DFT results

Crystal & Symmetry & Theory & Result \\
\hline
Mo3 Ti5 & No. 25 & DFT-r2SCAN & B_0 150 GPa \\
In3 Sc4 Si1 & No. 25 & DFT-r2SCAN & ⟨ε_2^inter⟩ (800–2500 nm) 23 \\